Calculated properties

## cubic CoCrIrPb (110) surface (space group No. 216), 6.7 Å thin film
DFT (PBE) results
remark: doubtful
E_vac − E_F: 4.15 eV

## cubic ordered AlSb₀.₇₅As₀.₂₅ (space group No. 215), Sb-site Ge (GeSb), 1-in-12 replacement
DFT-LDA results
calculated max. energy gap near E_F: 0.735 eV
calculated energy gap between occupied and unoccupied states: 0.000 eV

## MgLa2TiO6 (space group P21/c), (010) surface, 8.4 Å film
DFT (PBEsol) results
CBM depth below vacuum: 2.85 eV

## orthorhombic Sb₂Se₃ (space group No. 62), neutral vacancy on the Sb sublattice (VSb) (5-fold site), Sb-rich environment, 40 atoms per supercell
DFT-LDA results
remark: doubtful: it includes the strain energy of another functional's geometry
E_form: 2.79 eV

## orthorhombic Ag₄AuEu (space group No. 65)
DFT (PBEsol) results
largest atomic spin magnetic moment: 6.589 Bohr magnetons
enthalpy of mixing ΔH_mix from the P6/mmm end members EuAu₅ and EuAg₅: -14.44 meV per atom

## tetragonal AlBP₂ (space group No. 115)
DFT (PBEsol) results
remark: doubtful: the cell and its end members may not have kept one structure
enthalpy of mixing ΔH_mix from the F4̄3m end members BP and AlP: 259.9 meV per atom

## monoclinic ordered Cd₀.₅Zn₀.₅Br₂ (space group No. 12), two-dimensional crystal, layer count 2
PBE+D3 results
calculated minimum direct energy gap: 3.127 eV

## rhombohedral N₂SiZn (space group No. 160), N-site S (SN) (next to 1 Si), 1-in-14 replacement
DFT (PBE) results
cell parameter a: 3.138 Å
lattice parameter c: 15.86 Å
mean distance between the dopant and the closest atom: 2.108 Å
atomic volume change ΔΩ/Ω_0: 4.559 %

## tetragonal AsCaFe₂P (space group No. 107)
PET-OMat-S (machine-learned potential) results
incompressibility: 82 GPa

## monoclinic Ge₂SbScTe₅ (010) surface (space group No. 8), 5.9 Å thin film
DFT (PBEsol) results
ionisation energy: 4.66 eV

## Ga4AsPSb2 (space group Pm), neutral P interstitial, 32-atom cell, from the pure elements
r2SCAN meta-GGA results
E_form: 2.15 eV

## monoclinic AlGa₃In₂N₆ (space group No. 8)
HSE06@PBE results
calculated E_g: 2.06 eV